We ran PET-OMAD-S (machine-learned potential) on 4H-SiC [P63mc] (started as P63mc) and found that its energy relative to the R3m structure is 0.15 meV/atom.